With PBE, we obtain for Fe3Co2Mn in P-3m1, trigonal an average DOS within approximately ±0.2 eV of the Fermi level of 0.914 states/eV per atom, a spin polarisation near the Fermi level of 30.72 % and a largest local spin magnetic moment μ_spin of 2.637 μB.